{"formula": "ScIn2GaN4", "sg": "Cm", "case": "(010) surface, 8.0 Å film", "xc": "r2SCAN+D3(BJ)-ATM", "remark": "doubtful: it includes the strain energy of another functional's geometry", "surface energy [J m-2]": 2.25}
{"formula": "Ca6AuZn5", "sg": "Cmmm", "case": "(010) facet, 15.3 Å thick film", "xc": "r²SCAN", "surface energy [J m-2]": 0.76}
{"formula": "ScCr2Ga4", "sg": "I4/mmm", "case": "(101) facet, 3.9 Å thick film", "xc": "SOGGA", "remark": "doubtful: it includes the strain energy of another functional's geometry", "surface energy [J m-2]": 1.59}
{"formula": "SrZn2InGa", "sg": "I4mm", "case": "(100) surface, 4.4 Å film", "xc": "r2SCAN+SOC", "remark": "doubtful: it includes the strain energy of another functional's geometry", "surface energy [J m-2]": 0.85}
{"formula": "SrAg2AlSe4", "sg": "I222", "case": "(001) facet, 11.7 Å thick film", "xc": "r²SCAN", "surface energy [J m-2]": 0.37}
{"formula": "Zr3Mn2Zn", "sg": "P4/mmm", "case": "(101) surface, 6.0 Å film", "xc": "PBEsol", "surface energy [J m-2]": 2.07}
{"formula": "GaBAs2", "sg": "P3m1", "case": "(11-20) surface, 11.0 Å film", "xc": "PBEsol", "surface energy [J m-2]": 0.41}
{"formula": "Zr6CN2", "sg": "P-31m", "case": "(10-10) facet, 4.9 Å thick film", "xc": "r²SCAN", "surface energy [J m-2]": 1.99}
{"formula": "Ti3Ir", "sg": "Immm", "case": "(010) facet, 6.6 Å thick film", "xc": "LDA", "remark": "doubtful: it includes the strain energy of another functional's geometry", "surface energy [J m-2]": 2.64}
{"formula": "NbNiB2", "sg": "Pnma", "case": "(001) facet, 4.1 Å thick film", "xc": "HSE12", "remark": "doubtful: it includes the strain energy of another functional's geometry", "surface energy [J m-2]": 3.14}
{"formula": "HfFePtAl", "sg": "F-43m", "case": "(110) surface, 6.6 Å film", "xc": "PBEsol", "remark": "doubtful", "surface energy [J m-2]": 1.96}
{"formula": "RhPt8Al2", "sg": "C2/m", "case": "(100) facet, 13.3 Å thick film", "xc": "PET-OMat-S (machine-learned potential)", "surface energy [J m-2]": 1.77}
{"formula": "AuAlS2", "sg": "R-3m", "case": "(10-10) surface, 10.2 Å film", "xc": "optB88-vdW", "remark": "doubtful: it includes the strain energy of another functional's geometry", "surface energy [J m-2]": 1.17}
{"formula": "CsInBr3", "sg": "R-3", "case": "(10-10) facet, 7.0 Å thick film", "xc": "PBEsol", "surface energy [J m-2]": 0.15}
{"formula": "V3Al", "sg": "P4/mmm", "case": "(110) surface, 10.8 Å film", "xc": "LDA", "remark": "doubtful: it includes the strain energy of another functional's geometry", "surface energy [J m-2]": 2.58}
{"formula": "LaIrRhAs2", "sg": "P4/nmm", "case": "(100) facet, 6.5 Å thick film", "xc": "r2SCAN+D3(BJ)-ATM+SOC", "remark": "doubtful: it includes the strain energy of another functional's geometry", "surface energy [J m-2]": 1.34}
{"formula": "AgCu2Al4", "sg": "R-3m", "case": "(0001) facet, 15.3 Å thick film", "xc": "SG4", "remark": "doubtful: it includes the strain energy of another functional's geometry", "surface energy [J m-2]": 0.96}
{"formula": "Ca2SiS4", "sg": "Fddd", "case": "(010) surface, 11.9 Å film", "xc": "BLYP", "remark": "doubtful: it includes the strain energy of another functional's geometry", "surface energy [J m-2]": 0.53}
{"formula": "Au2Al", "sg": "Pnma", "case": "(001) surface, 4.4 Å film", "xc": "MS-B86bl", "remark": "doubtful: it includes the strain energy of another functional's geometry", "surface energy [J m-2]": 1.13}
{"formula": "Pt2ZnSi2", "sg": "C2/m", "case": "(110) facet, 12.4 Å thick film", "xc": "r²SCAN", "remark": "doubtful: it includes the strain energy of another functional's geometry", "surface energy [J m-2]": 1.35}
{"formula": "ScPdIn2", "sg": "C2/m", "case": "(110) facet, 9.0 Å thick film", "xc": "HSE06", "remark": "doubtful: it includes the strain energy of another functional's geometry", "surface energy [J m-2]": 1.06}
{"formula": "CaMg3", "sg": "P6_3/mmc", "case": "(10-11) facet, 15.7 Å thick film", "xc": "HISS", "remark": "doubtful: it includes the strain energy of another functional's geometry", "surface energy [J m-2]": 0.66}
{"formula": "IrSiTe", "sg": "P2_1/c", "case": "(001) facet, 8.7 Å thick film", "xc": "HSE12s", "remark": "doubtful: it includes the strain energy of another functional's geometry", "surface energy [J m-2]": 1.20}
{"formula": "Hg3Zn2Te5", "sg": "C2", "case": "(100) facet, 15.0 Å thick film", "xc": "PBEsol", "surface energy [J m-2]": 0.46}
{"formula": "W4B3", "sg": "C2/m", "case": "(010) facet, 7.7 Å thick film", "xc": "HSE06", "remark": "doubtful: it includes the strain energy of another functional's geometry", "surface energy [J m-2]": 3.80}
{"formula": "NaYTl2Cl6", "sg": "R-3", "case": "(10-10) facet, 8.7 Å thick film", "xc": "PET-OMat-S (machine-learned potential)", "surface energy [J m-2]": 0.21}
{"formula": "HfPdSi", "sg": "Pnma", "case": "(001) facet, 3.8 Å thick film", "xc": "PET-OMAD-S (machine-learned potential)", "surface energy [J m-2]": 2.23}
{"formula": "dithallium tritelluride (Tl2Te3)", "sg": "C2/c", "case": "(010) facet, 6.5 Å thick film", "xc": "MACE-MPA-0 (machine-learned potential)", "surface energy [J m-2]": 0.13}
{"formula": "cobalt distannide (CoSn2)", "sg": "I4/mcm", "case": "(100) facet, 6.3 Å thick film", "xc": "r2SCAN+rVV10", "surface energy [J m-2]": 0.93}
{"formula": "CaZnP", "sg": "C2/m", "case": "(001) surface, 18.8 Å film", "xc": "HSE06", "surface energy [J m-2]": 0.52}
{"formula": "Zr2Mo2C3", "sg": "R3m", "case": "(11-20) surface, 6.3 Å film", "xc": "HSE06", "remark": "doubtful: it includes the strain energy of another functional's geometry", "surface energy [J m-2]": 2.62}
{"formula": "Zr2AuZn", "sg": "P4/mmm", "case": "(110) facet, 4.4 Å thick film", "xc": "r²SCAN", "surface energy [J m-2]": 1.60}